{"compound": "2H-WS2", "space_group": "P63/mmc", "system": "Zn on W's site", "method": "G0W0 from r2SCAN + r2SCAN+rVV10 relaxation energies", "remark": "a lower state may be missing; not converged with the cell's size; not checked against measurements", "acceptor ionization energy (0/-1) [eV]": 0.28}